Computed values

At the PET-MAD-S 1.6 (machine-learned potential) level, arsenic on the selenium site (site 2 of 3) in monoclinic MgSn₄Se₅ (C2/m) (1 in every 15 substituted) shows an energy of substitution of 0.84 eV. According to PBEsol, a neutral sulfur interstitial in rhombohedral Ca₃Sc₃ZnS₈ (R-3m) (supercell of 60 atoms) has a DOS within ~0.4 eV of E_F of 0.240 states/eV per atom. According to r²SCAN+rVV10, As substituting for Se (site 1 of 3) in W2SSe3 (Pmm2) (1 in 12) (remark: doubtful: it includes the strain energy of another functional's geometry) has an energy of substitution of 1.67 eV. According to HISS, aluminum on the gallium site in trigonal Tb₃Mn₃Ga₂Si (P31m) (1 in every 6 substituted) has a DOS within ~0.4 eV of E_F of 0.471 states/eV per atom, a spin polarization P close to the Fermi level of -5.41 %, a net spin magnetisation per cell of 90.85 μ_B and a largest atomic spin magnetic moment of 6.019 μ_B.